Simulation summary

compound & symmetry & theory & bulk modulus B [GPa] \\
\hline
tetragonal C4 Ca1 Cr4 & I4/m & r2SCAN+rVV10 & 193 \\